Computed values

Compound; Symmetry; System; Theory; Remark; Result
In4P2AsSb; Cm; silicon incorporated on the arsenic sublattice (site 2 of 2), 1 in 4; r²SCAN; -; computed gap between filled and empty levels 0.000 eV
FeCu2SiSe4; Fmm2; -; GGA-PBEsol; -; largest spin moment on one atom 3.029 μB
Cd3Zn2Se3S2; Cm; -; r²SCAN; -; hole mass (harmonic mean over directions) 0.350 m_e
IrWO6; Fm-3m; molybdenum incorporated on the tungsten sublattice, 1 in 4; r²SCAN; doubtful: the cells may be in different spin or electronic states, so their differences needn't come from the stated change; change in volume per atom -0.092 %
ZnN6; C2; bismuth incorporated on the zinc sublattice, 1 in 6; r2SCAN-L; -; "net spin moment of the cell 1 μB; largest spin moment on one atom 0.407 μB"
PdRh5Mn6; Cmmm; -; GGA-PBEsol; -; "lattice constant a 4.248 Å; lattice constant b 12.73 Å; lattice constant c 6.007 Å; density 9.717 g/cm³; mean distance to the nearest neighbour 2.588 Å; shortest distance between two atoms 2.578 Å"
KBiSeTe; R3m; (11-20) surface, 8.7 Å film; HISS+SOC; -; computed smallest direct gap 1.727 eV
(110) In4Rh5Mn surface; P4/mmm; 8.9 Å film; optB88-vdW; -; net moment 0.41 μB/atom